Formula & Symmetry & Functional & Elastic constant C$_{44}$ [GPa] & Poisson's ratio (Voigt–Reuss–Hill average) & Longitudinal sound speed in the polycrystalline material [km/s] & Polycrystalline shear wave velocity [km/s] & Debye temperature from elastic constants [K] \\
\hline
LaMo$_{2}$Ge$_{2}$C & P4/mmm & PET-OMAD-S (machine-learned potential) & 65.69 & 0.268 & 5.507 & 3.099 & 402.3 \\